Simulation summary

* triclinic Cs1 F6 Ga1 Rb2 (P-1): WC (remark: doubtful) hole effective mass (harmonic mean over directions) 4.325 m_0